Calculated properties

Calculations on the reaction Ru(EtCp)2 → C14H17Ru* + H* (by C-H scission, on the surface's metal atoms; Ru(EtCp)2 = bis(ethylcyclopentadienyl)ruthenium) at a full inhibitor layer of aniline (bound by aniline → C6H6N* + ½ H2; 3.5 per nm²), less one molecule per cell, on W(110), with half a layer of O in threefold hollows (2×1) (1.70 nm² cell, gas at 10 Pa) with transition-state theory on rev-vdW-DF2//r2SCAN+rVV10 (remark: not checked against measurements; with estimated vibrations) yield an Arrhenius activation energy referenced to the adsorbed state at 250 °C of 1.18 eV, a log10[k(250 °C)/s⁻¹] for the adsorbed precursor state reacting of 2.1, a log10 of the reverse rate constant in s⁻¹ at 250 °C of 3.7 and a log10 of the reactive uptake coefficient at 250 °C of -7.8.
Calculations on the reaction CoCp2 → C10H9Co* + H* (by C-H scission, and then H2O leaves to the gas, taking the surface's OH with it; CoCp2 = bis(cyclopentadienyl)cobalt) on native-oxide model for ruthenium consisting of a disordered RuO2 layer on Ru(0001) with 3.8 OH per square nanometre (in-plane cell area 1.57 nm², pressure of the gas 10 Pa) with transition-state theory on optB88-vdW//r2SCAN+rVV10 (remark: r2SCAN+rVV10 missed its lab check on sticking probabilities; an upper limit; crowded by its periodic images; its electronic state is in doubt; one patch of a glass that a learned potential made; the adsorbed molecule is an ion) yield a log₁₀ of the net reaction rate per surface site (s⁻¹) at 150 °C, side reactions ignored of -3.9, a log₁₀ of the net reaction rate per surface site (s⁻¹) at 250 °C, side reactions ignored of -0.9, a log₁₀ of the net reaction rate per surface site (s⁻¹) at 350 °C, side reactions ignored of 1.2 and a log₁₀ of the net reaction rate per surface site (s⁻¹) at 450 °C, side reactions ignored of 2.7.